DFT results

r2SCAN+rVV10 run on Ge2AsS2 (C2/m) finished: layer thickness between outermost nuclei = 6.86 Å, layer spacing in the crystal = 9.51 Å, shortest contact between layers = 3.49 Å
r2SCAN+rVV10 run on CaAu2GeSe4 (I222) finished: layer thickness between outermost nuclei = 3.06 Å, layer spacing in the crystal = 4.39 Å, shortest contact between layers = 3.31 Å
r2SCAN+rVV10 run on YAsS4 (P-1) finished: layer thickness between outermost nuclei = 5.33 Å, layer spacing in the crystal = 6.80 Å, shortest contact between layers = 3.54 Å
r2SCAN+rVV10 run on VSbS4 (C2/m) finished: layer thickness between outermost nuclei = 2.87 Å, layer spacing in the crystal = 5.79 Å, shortest contact between layers = 3.52 Å
r2SCAN+rVV10 run on ZrNCl (R-3m) finished: layer thickness between outermost nuclei = 6.23 Å, layer strain when freed = 0.0 %, layer spacing in the crystal = 9.22 Å, shortest contact between layers = 3.65 Å
r2SCAN+rVV10 run on nickel chromium selenide NiCrSe2 (P21/c) finished: layer thickness between outermost nuclei = 3.95 Å, layer spacing in the crystal = 6.42 Å, shortest contact between layers = 3.62 Å
r2SCAN+rVV10 run on Pb2CdO2Cl2 (C2/m) finished: layer thickness between outermost nuclei = 3.74 Å, layer spacing in the crystal = 6.40 Å, shortest contact between layers = 3.55 Å
r2SCAN+U+rVV10 run on molybdenum oxide MoO2 (R3m) finished: layer thickness between outermost nuclei = 2.43 Å, layer strain when freed = 0.0 %, layer spacing in the crystal = 4.92 Å, shortest contact between layers = 2.98 Å
r2SCAN+rVV10 run on Ca(AsF6)2 (P-4m2) finished: layer thickness between outermost nuclei = 7.15 Å, layer strain when freed = 0.0 %, layer spacing in the crystal = 7.47 Å, shortest contact between layers = 2.93 Å
r2SCAN+rVV10 run on Al(HPO4)(H2PO4)·H2O (P21/c) finished: layer thickness between outermost nuclei = 9.42 Å, layer spacing in the crystal = 7.24 Å, shortest contact between layers = 1.60 Å
r2SCAN+rVV10 run on YSI (Pmmn) finished: layer thickness between outermost nuclei = 6.68 Å, layer spacing in the crystal = 9.16 Å, shortest contact between layers = 4.22 Å
r2SCAN+rVV10 run on C6H6BrCuNO4 (P21/c) finished: layer thickness between outermost nuclei = 12.27 Å, layer spacing in the crystal = 8.98 Å, shortest contact between layers = 2.40 Å
r2SCAN+rVV10 run on CrSiTe4 (C2/m) finished: layer thickness between outermost nuclei = 3.26 Å, layer spacing in the crystal = 6.20 Å, shortest contact between layers = 3.67 Å
r2SCAN+rVV10 run on barium ruthenium boride BaRuB (P4/nmm) finished: layer thickness between outermost nuclei = 5.14 Å, layer strain when freed = -0.5 %, layer spacing in the crystal = 9.24 Å, shortest contact between layers = 4.99 Å
r2SCAN+rVV10 run on calcium lanthanum nickel silicide CaLaNiSi (R3m) finished: layer thickness between outermost nuclei = 3.73 Å, layer strain when freed = 0.9 %, layer spacing in the crystal = 7.62 Å, shortest contact between layers = 4.40 Å
r2SCAN+rVV10 run on chromium niobium sulfide CrNbS5 (P21/m) finished: layer thickness between outermost nuclei = 7.27 Å, layer spacing in the crystal = 7.79 Å, shortest contact between layers = 3.10 Å
r2SCAN+rVV10 run on PaSe2S (P21/m) finished: layer thickness between outermost nuclei = 6.01 Å, layer spacing in the crystal = 9.08 Å, shortest contact between layers = 3.91 Å
r2SCAN+rVV10 run on iron telluride Fe2Te (P-3m1) finished: layer thickness between outermost nuclei = 4.40 Å, layer strain when freed = 0.2 %, layer spacing in the crystal = 7.52 Å, shortest contact between layers = 3.94 Å
r2SCAN+rVV10 run on Nb2CTeSe (P3m1) finished: layer thickness between outermost nuclei = 6.10 Å, layer strain when freed = 0.0 %, layer spacing in the crystal = 9.43 Å, shortest contact between layers = 3.85 Å
r2SCAN+rVV10 run on Sr-Ni-Zn compound Sr2Ni2Zn (R-3m) finished: layer thickness between outermost nuclei = 4.80 Å, layer strain when freed = 0.5 %, layer spacing in the crystal = 8.97 Å, shortest contact between layers = 4.06 Å
r2SCAN+rVV10 run on Ba-Ag compound Ba2Ag (I4/mmm) finished: layer thickness between outermost nuclei = 3.86 Å, layer strain when freed = -1.1 %, layer spacing in the crystal = 7.60 Å, shortest contact between layers = 4.73 Å
r2SCAN+rVV10 run on LaMgGeBr (R-3m) finished: layer thickness between outermost nuclei = 10.56 Å, layer strain when freed = -0.2 %, layer spacing in the crystal = 13.41 Å, shortest contact between layers = 3.89 Å
r2SCAN+rVV10 run on Cd2ICl3 (C2/m) finished: layer thickness between outermost nuclei = 4.08 Å, layer spacing in the crystal = 6.32 Å, shortest contact between layers = 3.81 Å
r2SCAN+rVV10 run on Ni5AsSe2 (I4/mmm) finished: layer thickness between outermost nuclei = 6.29 Å, layer strain when freed = 0.0 %, layer spacing in the crystal = 8.79 Å, shortest contact between layers = 3.58 Å
r2SCAN+rVV10 run on molybdenum oxide MoO3 (Cmcm) finished: layer thickness between outermost nuclei = 6.34 Å, layer spacing in the crystal = 7.04 Å, shortest contact between layers = 2.74 Å
r2SCAN+U+rVV10 run on nickel oxide NiO2 (P-3m1) finished: layer thickness between outermost nuclei = 1.89 Å, layer strain when freed = -0.2 %, layer spacing in the crystal = 4.35 Å, shortest contact between layers = 2.93 Å
r2SCAN+rVV10 run on Ge3As2P (C2/m) finished: layer thickness between outermost nuclei = 5.03 Å, layer spacing in the crystal = 6.76 Å, shortest contact between layers = 3.47 Å
r2SCAN+rVV10 run on CoPtTe4 (C2/m) finished: layer thickness between outermost nuclei = 2.94 Å, layer strain when freed = -4.2 %, layer spacing in the crystal = 5.35 Å, shortest contact between layers = 3.46 Å
r2SCAN+rVV10 run on yttrium iron boride Y2FeB (R3m) finished: layer thickness between outermost nuclei = 3.48 Å, layer strain when freed = 1.6 %, layer spacing in the crystal = 7.05 Å, shortest contact between layers = 3.95 Å
r2SCAN+rVV10 run on ZrHSI (R3m) finished: layer thickness between outermost nuclei = 3.67 Å, layer strain when freed = 0.2 %, layer spacing in the crystal = 6.86 Å, shortest contact between layers = 3.83 Å
r2SCAN+rVV10 run on ZnGeF4 (C2/c) finished: layer thickness between outermost nuclei = 4.44 Å, layer spacing in the crystal = 6.96 Å, shortest contact between layers = 3.42 Å
r2SCAN+rVV10 run on strontium bismuth oxide SrBi5O9 (P1) finished: layer thickness between outermost nuclei = 6.69 Å, layer spacing in the crystal = 9.33 Å, shortest contact between layers = 3.15 Å